single Ti_Si defect 4.1 Å beneath the Si-terminated NbSi2(10-12) surface by rev-vdW-DF2 (remark: this method missed its lab check on pure metals) => substitution energy (Ti taken from solid Ti, Si returned to solid Si) 0.97 eV
otherwise clean Ge(001)-2×1 with its in-plane lattice constant strained by −1.5%, reaction SiH2* → SiH* + H* (decomposition of an adsorbed fragment; the group's H moves to a surface Ge atom that is two bonds from its site) bridging the two atoms of one dimer (Ge and Ge), 2.48 nm² cell by transition-state theory on r2SCAN+rVV10 (remark: this method missed its lab check on barriers) => log10 of the rate constant of crossing the barrier in s⁻¹ (300 °C) 1.8, log10 of the rate constant of crossing the barrier in s⁻¹ (400 °C) 3.4, log10 of the rate constant of crossing the barrier in s⁻¹ (500 °C) 4.6
bare (110) face of tungsten, reaction ethanedithiol → C2H5S2* + H* (ethanedithiol = 1,2-ethanedithiol), 1.13 nm² cell by optB88-vdW//r2SCAN+rVV10 (remark: not checked against measurements) => reaction energy (from the separated reactants to the adsorbed products) -4.13 eV
gaseous isopropoxodimethylgallium (GaMe2(OiPr)), Ga atom (bonded to O and 2 C), isolated molecule by HSE06 ΔSCF on r2SCAN+rVV10 geometries (remark: its lab check passed, but lacked some of these elements) => core-level Ga 2p3/2 binding-energy shift (relative to Ga bonded to 3 C in gaseous GaMe3) 0.20 eV
amorphous HfO2 film surface with an areal OH density of 6.7/nm², reaction O-[C3H9Si]* + Hf(NMe2)4 → O-Hf(NMe2)3* + [C3H9Si]NMe2 (Hf(NMe2)4 = tetrakis(dimethylamido)hafnium) at a full inhibitor layer of hexamethyldisilazane (bound by SiMe3(NHSiMe3) + H* → SiC3H9* + SiC3H11N; 2.5 per nm²), 1.19 nm² cell by r2SCAN+rVV10 (remark: not checked against measurements; an unconfirmed saddle; one patch of a glass that a learned potential made; other bonds change too) => transition-state energy (relative to the separated reactants) 0.83 eV, activation barrier (from the adsorbed state) 1.64 eV
otherwise adsorbate-free Si(001)-(2×1), reaction H* + H* → H2(g) (recombinative desorption) at the two atoms of one dimer (Si-H and Si-H), 2.36 nm² cell by r2SCAN+rVV10 => zero-point correction to the activation barrier -0.10 eV, zero-point correction to the reaction energy (to the separated products) -0.16 eV
NH2-covered Ir(211), 1.09 nm² cell by optB88-vdW//rev-vdW-DF2 => mean formation energy per adsorbate (12.8 per nm², against NH3(g) and H2(g)) -0.14 eV
melt-quenched amorphous InGaZnO4 (quench rate 270 K/ps), Ga atom (bonded to 4 O; 3.86 Å from the defect) at interstitial H (charge +1; as a hydroxyl; nearest metals Zn at 2.3 Å, Zn at 2.4 Å, Ga at 2.5 Å, Ga at 2.8 Å and In at 3.2 Å) by DFT-r2SCAN (remark: such values missed their lab check; a learned potential made the glass) => quadrupole coupling C_Q of ⁷¹Ga 11.4 MHz, field-gradient asymmetry η 0.89
HCHO on the mixed nickel/silicon-terminated NiSi (111) surface by RPBE//rev-vdW-DF2 (remark: the same calculation in rev-vdW-DF2 missed its lab check) => adsorption energy (negative if bound) -1.61 eV, formation energy (against CH4(g), H2O(g) and H2(g)) 0.76 eV
surface reaction NHN_ads → N2_ads + H_ads on single-crystal Rh(111) by optB88-vdW//rev-vdW-DF2 (remark: not checked against measurements) => reaction energy (each species adsorbed separately) -1.07 eV
the gas-phase dissociation AgCl(NH3)⁺ → Ag(NH3) + Cl⁺ by ωB97M-V//ωB97X-D3(BJ) (remark: not checked against measurements) => dissociation energy at 0 K 8.13 eV
gas-phase reaction Sn(NMe2)3(OH) → Sn(NMe2)2(OH) + NMe2 by a collision-limit estimate on ωB97M(2)//PBE0-D3(BJ) (remark: not checked against measurements) => log10 of an upper bound on the high-pressure rate constant in s⁻¹ (200 °C) -7.0, log10 of an upper bound on the high-pressure rate constant in s⁻¹ (300 °C) -2.2, log10 of an upper bound on the high-pressure rate constant in s⁻¹ (400 °C) 1.1
Te-alloyed polar Pca2₁ Hf0.5Zr0.5O2 with Te on 12.5% of cation sites, stress-free, one quasi-random Hf14Zr14Te4O64 cell, single domain, axis 1 the long one and 3 along the polarization as counted from fluorite by DFT-r2SCAN (remark: not checked against measurements; functionals disagree widely) => piezoelectric constant d33 0.0 pm/V, piezoelectric constant d33,f of a clamped film (along c) -1.79 pm/V
TiAl intermetallic in P4/mmm, #123, H interstitial defect, most stable site, H next to 2 Al and 4 Ti by DFT-r2SCAN (remark: run without spin, though r2SCAN would give the crystal moments) => Bader charge of H -1.00 e, Bader volume of H 6.4 Å³
thermal ALD of CuAl2 on Al-terminated θ-CuAl2(001) from [Cu(Me-amd)]2, then Al(CH3)3, doses: 10 Pa for 2 s then 100 Pa for 10 s, with 5 s purges, Me-amd: N,N'-dimethylacetamidinate by a mean-field microkinetic model on RPBE//rev-vdW-DF2 (worse than guessing on published processes) (remark: this model missed its lab check; growth from the precursor alone may be false; the precursor already loosens a ligand as it lands; the model has no sink for the precursor's carbon, so any that stays limits growth; saturation is unsure, as dense layers rebuild the surface; no growth of CuAl2, with solid C favoured; that may be false, as this functional puts deposition too far uphill; the co-reactant alone keeps depositing its own metal; not yet steady) => net Al growth per cycle (300 °C) 0.00 atoms/nm², net Cu growth per cycle (300 °C) 0.016 atoms/nm²
gas-phase reaction Bi(NHMe)3 → BiH(NHMe)2 + HN=CH2 by r2SCAN-D4//PBE0-D3(BJ) (remark: not checked against measurements) => activation enthalpy at 298 K (one step) 160.7 kJ/mol
Cu2O(100) with 5.6×10¹⁴ cm⁻² bridging OH (copper native oxide model), reaction O-H* + MoCl5 → O-MoCl4* + HCl at a full inhibitor layer of acetylacetone (enol) (bound by Hacac + OH* → C5H7O2* + H2O; 2.8 per nm²), less one molecule per cell,, 1.43 nm² cell by optB88-vdW//r2SCAN+rVV10 (remark: not checked against measurements) => reaction energy (from the separated reactants to the separated products) -1.51 eV
gas-phase dissociation nacnac → CH3NC(CH3)CHCCH3 + NMe, parent molecule: the neutral radical of the N,N'-dimethyl-2,4-pentanediiminato ligand by PBE0-D3(BJ)//ωB97X-D3(BJ) (remark: not checked against measurements) => bond dissociation energy at 0 K 4.09 eV
breakup of the free negative ion SnOF⁻ into SnO and F⁻ fragments by ωB97M-V//ωB97X-D3(BJ) (remark: not checked against measurements) => dissociation energy at 0 K 2.75 eV
nitrogen segregated at the Cu(111)∥Ru(0001) coincidence interface, one solute atom per 0.72 nm², matched at 13:12 surface cells, rotated by 16.1°, Ru strained by -2.7% and -2.7% by DFT-r2SCAN (remark: not checked against measurements; an idealized interface, with no sites tried inside the Ru; the conductor would break within itself first) => free-surface segregation energy from an interstitial site in bulk Cu (negative if bound) (solute on the Ru fracture surface) -2.95 eV
bare cubic TaN(100), distorted, etch step *NH + HCl(g) → Cl (on 1 Ta) + *NH-H (HCl splitting its H-Cl bond; once the site has reacted with 1 HCl), 1.54 nm² cell by RPBE//r2SCAN+rVV10 (remark: not checked against measurements; its electronic state is in doubt; the ideal slab's distortion is peculiar to this cell) => adsorption energy before reaction (negative if bound) 0.18 eV, reaction energy (from the separated reactants to the product) -1.72 eV
α-quartz SiO2 in P3221, C on Si's site next to interstitial Li, charge -1, atom: Li with 3 O at 1.74 to 2.32 Å, part of the defect by PBEsol ΔSCF on r2SCAN geometries (remark: such values missed their lab check, which had only other elements) => core-level Li 1s binding-energy shift (relative to interstitial Li at charge +1) -4.13 eV
dissociative attachment of a free electron to LaBr2 (gas phase, products LaBr⁻ and Br) by r2SCAN-D4//ωB97X-D3(BJ) (remark: not checked against measurements) => thermochemical threshold energy at 0 K 3.66 eV
the gas-phase dissociation AlH(tBu) → Al(tBu) + H by r2SCAN-D4//ωB97X-D3(BJ) (remark: not checked against measurements) => bond dissociation energy at 0 K 2.23 eV
SiO2 on a Si(110) substrate, Si dangling bond (backed by three Si, a centre of the Pb family) near the interface, 0.9 Å into the Si from interface 2 by DFT-HSE06 (remark: one site in one model; this method failed its lab check) => transition level above valence band of Si (+1/0) 0.16 eV, transition level above valence band of Si (0/-1) 1.13 eV
Cu adatom on Cl-covered Cu(100) (θ = 0.25 ML) by transition-state theory on PBEsol (remark: not checked against measurements; the added element's arrangement is assumed; the prefactor is assumed, and may be tenfold off) => rate per path of hopping in the easiest direction (25 °C) 9.1e+07 s⁻¹, rate per path of hopping in the easiest direction (100 °C) 1.1e+09 s⁻¹, rate per path of hopping in the easiest direction (250 °C) 1.9e+10 s⁻¹, rate per path of hopping in the easiest direction (400 °C) 1e+11 s⁻¹
cyclo[C(CHC)CHCHCHCH](ads) on Ni(111) by rev-vdW-DF2 => net Bader charge on the adsorbate -0.73 e, work function change on adsorption (one adsorbate per 0.85 nm²) -1.05 eV, highest harmonic wavenumber of the adsorbate 3096 cm-1
single Fe atom on free-standing monolayer 1H-MoSe2 with one Se of the top layer substituted by O, at the transition state for passing through by r2SCAN+rVV10 => shortest Fe-Se distance 2.48 Å, deformation energy of the sheet 3.21 eV
the gas-phase dissociative electron attachment e⁻ + AsClBr2 → AsBr2⁻ + Cl by PBE0-D3(BJ)//ωB97X-D3(BJ) (remark: not checked against measurements; a ground state's spin is unsure) => thermochemical threshold energy at 0 K 1.31 eV
amorphous InGaZnO_x (In/Ga/Zn molar ratio 1/3/2), O atom (bonded to 2 Ga and 1 Zn at 1.84 to 1.93 Å), defect-free, quenched sample 4 by r2SCAN with semicore states (remark: such values missed their lab check; a learned potential made the glass) => quadrupole coupling C_Q of ¹⁷O 4.77 MHz
unimolecular decomposition Bi(SH)2⁻ → SH + Bi(SH)⁻ in vacuum by ωB97M-V//ωB97X-D3(BJ) (remark: not checked against measurements) => dissociation energy at 0 K 2.54 eV
*SiH3F → *SiH3 + *F on the Co/Si-terminated CoSi(100) facet by r2SCAN+rVV10//rev-vdW-DF2 (remark: not checked against measurements; the slab's lower magnetic state isn't used) => reaction energy (each species adsorbed separately) -0.19 eV